Computed values

We ran HSEsol on RbPb2ClF4 (P4mm) and found that its computed VBM–CBM gap is 4.68 eV.

We ran HSE06 on NaSe (P6̄m2) and found that its computed VBM–CBM gap is 0.69 eV.

We ran r2SCAN+D4 on NSO₃F₃ (P1) and found that its computed min. direct gap is 3.69 eV.

When PaNiP (P63/mmc) (wavelength: 633, thickness: 10) is calculated with r2SCAN, the chroma √(a*² + b*²) is 6, the α_sol (flat surface) is 48 %, the T_vis (10 nm film) is 20 % and the spectral width of the hyperbolic region is 0.00 eV.

When BaNi2As4 (I4/mmm) is calculated with r2SCAN, the magnetic moment is 0.00 μB per atom.

We ran r2SCAN on KLa(CO3)2 (I-42d) and found that its volumetric mass density is 2.87 g cm⁻³, its formation energy ΔEcp relative to the most competing phases is 75 meV/atom and its cohesive energy per atom is 5.94 eV per atom.

When MnV₃Zr₂ (R3̄m) is calculated with r2SCAN, the E_form is -0.07 eV per atom.

When MnLiP (P4/nmm) is calculated with r2SCAN+rVV10, the maximum local magnetic moment is 3.80 μ_B, the saturation magnetisation μ_0M_s is 0.00 T and the FM stabilisation energy against the most favourable competing order is -540 meV per magnetic atom.